First-principles data

Within HSE, As substituting for the Si of a Si dangling bond with three N back-bonds near the interface of Si3N4 on the polar faces of Al0.25Ga0.75N (interface 2 between Al0.25Ga0.75N (N face, (000-1)) and amorphous Si3N4, 5.1 Å into the Si3N4) (remark: one site in one model; not checked against measurements) is found to have a passivation reaction energy (negative if exothermic) exchanging atoms with grey As and Si (Fermi level at mid-gap of Al0.25Ga0.75N) of 0.90 eV.